trigonal NbSn2S6 [P-31m] was studied in DFT (LDA), where its electronic DOS in a window of about ±0.2 eV centered on the Fermi energy equals 0.262 states/eV per atom.

Within OFR2, TaMnPd6 [P4/mmm] is found to have an electronic DOS in a window of about ±0.2 eV centered on the Fermi energy of 0.338 states/eV per atom, a spin polarization near the Fermi level of 26.25 % and a maximum local spin moment of 4.074 Bohr magnetons.

Within DFT (LDA), rhombohedral Ti4Mo [R-3m] is found to have an electronic DOS in a window of about ±0.2 eV centered on the Fermi energy of 1.161 states/eV per atom.

rhombohedral Co2AgSb4 [R-3m] was studied in OFR2, where its electronic DOS in a window of about ±0.2 eV centered on the Fermi energy equals 0.454 states/eV per atom.

Within vdW-DF-cx, rhombohedral MnIr2Al4 [R-3m] is found to have an electronic DOS in a window of about ±0.2 eV centered on the Fermi energy of 0.334 states/eV per atom, a spin polarization near the Fermi level of -19.99 % and a maximum local spin moment of 2.977 Bohr magnetons.

Within DFT-PBEsol, orthorhombic NiAuSn8 [C222] (biaxially strained by -3% in the (001) plane, cell otherwise fixed) is found to have an electronic DOS in a window of about ±0.2 eV centered on the Fermi energy of 0.368 states/eV per atom and a half-trace of the in-plane stress tensor (compression negative) of -5.955 GPa.

Within DFT-r2SCAN, tetragonal Sc5Ag4Cd [P4/mmm] (at the lattice parameters of Sc5Ag4In) is found to have an electronic DOS in a window of about ±0.2 eV centered on the Fermi energy of 0.753 states/eV per atom.

Within DFT (LDA), tetragonal Ti2WCr3 [P4/mmm] is found to have an electronic DOS in a window of about ±0.2 eV centered on the Fermi energy of 1.430 states/eV per atom and a maximum local spin moment of 0.000 Bohr magnetons.

hexagonal ordered ScAs0.5Sb0.5 [P63/mmc] was studied in DFT-PBEsol, where its electronic DOS in a window of about ±0.2 eV centered on the Fermi energy equals 0.270 states/eV per atom, its G_Hill equals 45.99 GPa, its Young's modulus (Voigt–Reuss–Hill average) equals 116.2 GPa, its C11 equals 122.0 GPa, its C12 equals 51.12 GPa and its C13 equals 64.32 GPa.

tetragonal ErIrSi3 [I4mm] (+1.6% uniaxial deformation along [001]) was studied in DFT-r2SCAN, where its electronic DOS in a window of about ±0.2 eV centered on the Fermi energy equals 1.099 states/eV per atom, its spin polarization near the Fermi level equals -79.69 %, its maximum local spin moment equals 2.562 Bohr magnetons, its strain energy equals 2.427 meV/atom and its axial stress under uniaxial loading (tensile positive) equals 2.906 GPa.

Within DFT (LDA), tetragonal FePdNi2N [P4/mmm] is found to have an electronic DOS in a window of about ±0.2 eV centered on the Fermi energy of 0.974 states/eV per atom, a spin polarization near the Fermi level of -35.42 % and a maximum local spin moment of 2.459 Bohr magnetons.

orthorhombic PtZn7Cd [Fmm2] was studied in WC, where its electronic DOS in a window of about ±0.2 eV centered on the Fermi energy equals 0.234 states/eV per atom.

monoclinic Ca3CoC4 [C2/m] was studied in DFT-r2SCAN, where its electronic DOS in a window of about ±0.2 eV centered on the Fermi energy equals 0.303 states/eV per atom, its G_Hill equals 33.31 GPa, its Young's modulus (Voigt–Reuss–Hill average) equals 86.84 GPa, its Poisson's ratio (Hill) equals 0.304, its aggregate compressional wave velocity VP equals 6.184 km/s and its polycrystalline transverse sound velocity equals 3.284 km/s.

tetragonal Co2TaAl [P4/mmm] (at the lattice parameters of Ti2TaAl) was studied in DFT-r2SCAN, where its electronic DOS in a window of about ±0.2 eV centered on the Fermi energy equals 0.391 states/eV per atom, its mean magnitude of the group velocity on the Fermi surface equals 3.830 10⁵ m/s, its spin polarization near the Fermi level equals 42.03 %, its G_Hill equals 47.36 GPa, its Young's modulus (Voigt–Reuss–Hill average) equals 103.2 GPa and its C11 equals 109.9 GPa.

rhombohedral HfPd4Al3 [R-3m] ((0001)-plane biaxial strain: -1%) was studied in WC, where its electronic DOS in a window of about ±0.2 eV centered on the Fermi energy equals 0.494 states/eV per atom.

Within DFT (LDA), Pd5Mn2Sb [I4/mmm] (remark: not the ground state) is found to have an electronic DOS in a window of about ±0.2 eV centered on the Fermi energy of 0.549 states/eV per atom, a spin polarization near the Fermi level of -7.87 % and a maximum local spin moment of 3.832 Bohr magnetons.